Computed values

Compound  Space group  Case  Method  Result
FeCr2S4  C2/m  -0.8% biaxial strain in the (001) plane  r²SCAN  longest center-to-vertex distance in the S coordination polyhedron 2.427 Å; strain along the (001) plane normal 0.326 %
orthorhombic Fr2CuAgTiS4  C222, #21  +2% axial strain in the [010] direction  r²SCAN  longest center-to-vertex distance in the S coordination polyhedron 2.586 Å
monoclinic Cs2Cd2SSe2  C2/m, #12  +1% equibiaxial strain in (100)  HSE  longest center-to-vertex distance in the S coordination polyhedron 2.490 Å; strain along the (100) plane normal -0.791 %
monoclinic Cu2SiS3  Cc, #9  +3.6% axial strain in the [001] direction  r²SCAN  longest center-to-vertex distance in the S coordination polyhedron 2.328 Å; mean transverse normal strain -1.022 %
orthorhombic PtSiS  Pca21, #29  -  r²SCAN  longest center-to-vertex distance in the S coordination polyhedron 2.508 Å
orthorhombic ordered CdBeS1.5Se0.5  Amm2, #38  at a pressure of 2.5 GPa  r²SCAN  longest center-to-vertex distance in the S coordination polyhedron 2.148 Å; volumetric strain -3.208 %
alpha-tin(II) sulfide  -  +1% equibiaxial strain in (100)  r²SCAN  longest center-to-vertex distance in the S coordination polyhedron 2.648 Å; strain along the (100) plane normal -0.707 %
monoclinic cesium hydrogen sulfide (CsHS)  P21/m, #11  -1% equibiaxial strain in (010)  r²SCAN  longest center-to-vertex distance in the S coordination polyhedron 1.344 Å
orthorhombic diindium sulfide (In2S)  Cmcm, #63  -1.5% equibiaxial strain in (001)  r²SCAN  longest center-to-vertex distance in the S coordination polyhedron 2.988 Å; strain along the (001) plane normal 0.290 %
monoclinic ordered Cs0.5K0.5HS  Pm, #6  -2% equibiaxial strain in (100)  r²SCAN  longest center-to-vertex distance in the S coordination polyhedron 1.345 Å
K2CaSn2S4  C2/m  +1.2% biaxial strain in the (100) plane  GGA-PBEsol  longest center-to-vertex distance in the S coordination polyhedron 2.817 Å; strain along the (100) plane normal -1.444 %
orthorhombic ordered Cd0.25Hg0.75S0.25Te0.75  Amm2, #38  -0.8% equibiaxial strain in (001)  r²SCAN  longest center-to-vertex distance in the S coordination polyhedron 2.629 Å; strain along the (001) plane normal 1.126 %
monoclinic ordered ZnS0.25Se0.75  Cm, #8  -1% equibiaxial strain in (001)  r²SCAN  longest center-to-vertex distance in the S coordination polyhedron 2.361 Å; strain along the (001) plane normal 0.981 %
orthorhombic Cu3TaS2Te2  Cmm2, #35  at a pressure of 6 GPa  r²SCAN  longest center-to-vertex distance in the S coordination polyhedron 2.310 Å; volumetric strain -11.16 %
orthorhombic Au2ZnSiS4  Pmn21, #31  -2.4% equibiaxial strain in (001)  HSE  longest center-to-vertex distance in the S coordination polyhedron 2.512 Å
monoclinic InGaS2Se  Cm, #8  +1.5% equibiaxial strain in (001)  HSE  longest center-to-vertex distance in the S coordination polyhedron 2.524 Å; strain along the (001) plane normal -1.131 %
orthorhombic BaMg2SeS2  Immm, #71  -  r²SCAN  longest center-to-vertex distance in the S coordination polyhedron 2.638 Å
TlInS  Cmcm  -  r²SCAN  longest center-to-vertex distance in the S coordination polyhedron 2.596 Å
orthorhombic Ag2ZnSiS4  Pmn21, #31  -  r²SCAN  longest center-to-vertex distance in the S coordination polyhedron 2.587 Å
orthorhombic ordered TlAuSe1.5S0.5  Amm2, #38  +2.4% axial strain in the [010] direction  r²SCAN  longest center-to-vertex distance in the S coordination polyhedron 2.392 Å; mean transverse normal strain -0.604 %
SiS2  Pna21  +0.75% biaxial strain in the (001) plane  HSE  longest center-to-vertex distance in the S coordination polyhedron 2.148 Å; strain along the (001) plane normal -0.149 %
orthorhombic sulphur (S)  Cmme, #67  at a pressure of 8 GPa  HSE06+D3  longest center-to-vertex distance in the S coordination polyhedron 1.847 Å; volumetric strain -28.87 %
orthorhombic indium(II) sulfide (InS)  Pnnm, #58  -1.5% equibiaxial strain in (010)  r²SCAN  longest center-to-vertex distance in the S coordination polyhedron 2.553 Å; strain along the (010) plane normal 0.542 %
triclinic GaPOS3  P1, #1  -1.2% axial strain in the [001] direction  r²SCAN  longest center-to-vertex distance in the S coordination polyhedron 2.285 Å; mean transverse normal strain 0.215 %
Pb2Hg4Se3S3  P1  +2% biaxial strain in the (001) plane  r²SCAN  longest center-to-vertex distance in the S coordination polyhedron 3.055 Å
orthorhombic ordered PtSe0.5S0.5  Fmmm, #69  -2.25% axial strain in the [100] direction  HSE  longest center-to-vertex distance in the S coordination polyhedron 2.357 Å; mean transverse normal strain 0.481 %
MgSO4  Cmcm  at 7.5 GPa  r²SCAN  longest center-to-vertex distance in the S coordination polyhedron 1.488 Å; volumetric strain -7.945 %
monoclinic Ba2YAg5S6  C2/m, #12  +1% equibiaxial strain in (010)  GGA-PBEsol  longest center-to-vertex distance in the S coordination polyhedron 3.245 Å; strain along the (010) plane normal -0.817 %
monoclinic Si2S3O  C2, #5  +3% equibiaxial strain in (010)  HSE  longest center-to-vertex distance in the S coordination polyhedron 2.147 Å; strain along the (010) plane normal -1.203 %
orthorhombic germanium(IV) sulfide (GeS2)  Fdd2, #43  -1.6% axial strain in the [010] direction  GGA-PBEsol  longest center-to-vertex distance in the S coordination polyhedron 2.234 Å; mean transverse normal strain 0.184 %
α-cadmium(II) sulfate  -  at a pressure of 2 GPa  r²SCAN  longest center-to-vertex distance in the S coordination polyhedron 1.479 Å; volumetric strain -2.641 %
orthorhombic Mg3SSe2  Immm, #71  -  r²SCAN  longest center-to-vertex distance in the S coordination polyhedron 2.690 Å